Calculated properties

[PBEsol ΔSCF on r2SCAN+rVV10 geometries] adsorbate-free Ir(111), surface Ir atom (bonded to 9 Ir, and to N and Ta of the adsorbate; 0.2 Å above the adsorbate-free surface's top heavy atom) beside intact adsorbed Ta(NMe2)5, adsorbed at an areal density of 0.98/nm² (remark: its lab check passed, but had no case like this; partly dissociated, with a bond stretched by over 18%): core-level Ir 4f7/2 binding energy (from the Fermi level, calibrated to one measured line) = 60.67 eV, core-level Ir 4f7/2 binding-energy shift (relative to the substrate's own line) = -0.14 eV